When the reaction SiH3CH3(g) → SiH3* + CH3* (dissociative adsorption) at the two atoms of one dimer (bare Ge and bare Ge) on 2×1-reconstructed Ge(001), otherwise Cl-terminated (2.56 nm² surface cell) is calculated with HSE06-D3(BJ)//r²SCAN+rVV10 with a ωB97M-V cluster correction (remark: r2SCAN+rVV10 missed its lab check on barriers; a higher saddle may lie on the way), the surface reaction barrier from the adsorbed reactant, E_act is 1.78 eV, the ΔE_TS with reactants at infinite separation as reference is 0.78 eV and the reverse activation barrier E_a(rev) is 2.65 eV.